Within DFT-HSE06, the (11-20) facet of rhombohedral In2Al3P3Sb2 (space group R3m) (6.2 Å thin film) is found to have a calculated band gap of 0.8 eV.